Simulation summary

compound & system & theory & remark & shortest Ge–Ge bond [Å] & d_max(Ge–Ge) [Å] & r(Ge_surf–O_ads) [Å] \\
\hline
bare Ge(100), with buckled dimers (p(2×2)) & surface Ge atom (bonded to 3 Ge, and to O of the adsorbate; 3.3 Å below the adsorbate-free surface's top heavy atom) beside reacted O2 (split into 2 × O (on Ge)), coverage 0.78 per nm² & r2SCAN+rVV10 & other products may be lower & 2.42 & 2.47 & 1.86 \\